r2SCAN meta-GGA gives a Ga atom (bonded to 4 O; 3.09 Å from the defect) at interstitial H (charge -1; as H on metal; nearest metals Ga at 1.7 Å, In at 2.0 Å, In at 2.7 Å, Ga at 3.1 Å and Ga at 3.1 Å) in amorphous InGaZnO$_4$ quenched at 270 K/ps (remark: not checked against measurements; a learned potential made the glass; usually not the lowest form at this charge; without the cell's charged background, about 0.2 eV higher per unit of positive charge; with the core hole its sign may differ) an initial-state Ga 1s binding-energy shift (relative to its element's mean in the defect-free film) of 0.17 eV and an initial-state Ga 1s binding-energy shift (relative to the same atom without the defect) of 0.01 eV.